r²SCAN+U run on monoclinic Fr2NaCoF6 (C2/m, monoclinic) finished: average net Bader charge per Fr atom = 0.94 e, average net Bader charge per Na atom = 0.90 e, average net Bader charge per Co atom = 1.97 e, average net Bader charge per F atom = -0.79 e
r²SCAN+U run on tetragonal AlCrSnO6 (P42nm, tetragonal) finished: average net Bader charge per Al atom = 2.60 e, average net Bader charge per Cr atom = 2.23 e, average net Bader charge per Sn atom = 2.61 e, average net Bader charge per O atom = -1.24 e
DFT-r2SCAN run on Ba6Au5P (Immm) finished: average net Bader charge per Ba atom = 1.26 e, average net Bader charge per Au atom = -1.17 e, average net Bader charge per P atom = -1.73 e
DFT-r2SCAN run on Ti6VMn2 (C2/m) finished: average net Bader charge per Ti atom = 0.44 e, average net Bader charge per V atom = -0.06 e, average net Bader charge per Mn atom = -1.29 e
DFT-r2SCAN run on Ti3TaCo2 (P4/mmm) finished: average net Bader charge per Ti atom = 1.19 e, average net Bader charge per Ta atom = -0.88 e, average net Bader charge per Co atom = -1.35 e
r²SCAN+rVV10 run on monoclinic Tl3PmDy2S6 (C2/m, monoclinic) finished: average net Bader charge per Tl atom = 0.61 e, average net Bader charge per Pm atom = 1.94 e, average net Bader charge per Dy atom = 1.95 e, average net Bader charge per S atom = -1.28 e
DFT-r2SCAN run on hexagonal NbC (niobium carbide) (P63/mmc, hexagonal) finished: average net Bader charge per Nb atom = 1.81 e, average net Bader charge per C atom = -1.81 e
r²SCAN+rVV10 run on orthorhombic TlF (thallium fluoride) (Pbcm, orthorhombic) finished: average net Bader charge per Tl atom = 0.79 e, average net Bader charge per F atom = -0.79 e
DFT-r2SCAN run on monoclinic Ag2Au3Ga2 (C2/m, monoclinic) finished: average net Bader charge per Ag atom = 0.12 e, average net Bader charge per Au atom = -0.47 e, average net Bader charge per Ga atom = 0.60 e
DFT-r2SCAN run on monoclinic Pt6Cu3Al (P21/m, monoclinic) finished: average net Bader charge per Pt atom = -0.57 e, average net Bader charge per Cu atom = 0.40 e, average net Bader charge per Al atom = 2.23 e
r²SCAN+rVV10 run on hexagonal La2I3Cl3 (P-6, hexagonal) finished: average net Bader charge per La atom = 2.00 e, average net Bader charge per I atom = -0.58 e, average net Bader charge per Cl atom = -0.75 e
DFT-r2SCAN run on monoclinic Cs3YF6 (P21/c, monoclinic) finished: average net Bader charge per Cs atom = 0.92 e, average net Bader charge per Y atom = 2.36 e, average net Bader charge per F atom = -0.85 e
DFT-r2SCAN run on monoclinic BiGa2AlS6 (C2/c, monoclinic) finished: average net Bader charge per Bi atom = 1.45 e, average net Bader charge per Ga atom = 1.35 e, average net Bader charge per Al atom = 2.33 e, average net Bader charge per S atom = -1.08 e
DFT-r2SCAN run on tetragonal LaScB12 (P4/mmm, tetragonal) finished: average net Bader charge per La atom = 1.78 e, average net Bader charge per Sc atom = 1.74 e, average net Bader charge per B atom = -0.29 e
r²SCAN+rVV10 run on monoclinic ZnSeBr (P2/m, monoclinic) finished: average net Bader charge per Zn atom = 0.90 e, average net Bader charge per Se atom = -0.35 e, average net Bader charge per Br atom = -0.55 e
DFT-r2SCAN run on orthorhombic YMgCu (Cmcm, orthorhombic) finished: average net Bader charge per Y atom = 1.45 e, average net Bader charge per Mg atom = 1.08 e, average net Bader charge per Cu atom = -2.53 e